Calculated properties

MACE-MPA-0 (machine-learned potential) predicts that tetragonal Sc4Li3Zn (P4/mmm) has a Voigt–Reuss–Hill shear modulus of 22.03 GPa, a modulus of elasticity (Hill average) of 55.61 GPa, an elastic tensor component C11 of 57.70 GPa, an elastic tensor component C12 of 32.20 GPa, an elastic tensor component C13 of 29.74 GPa and an elastic tensor component C33 of 53.10 GPa.
HSE06 hybrid DFT predicts that D03 Cu3Al (-0.5% uniaxial strain along [111]) has a theoretical VBM–CBM gap of 0.00 eV.
r2SCAN meta-GGA gives cubic LaCu5 (F-43m) a cell parameter a of 7.142 Å, a ρ_calc of 8.326 g/cm3 and an avg. NN distance rNN of 2.637 Å.
vdW-DF-C09 gives TaNbRu2Cu4 (Pmm2) (+2% uniaxial strain along [001]) a DOS near EF (about ±0.2 eV) of 0.696 states/eV per atom.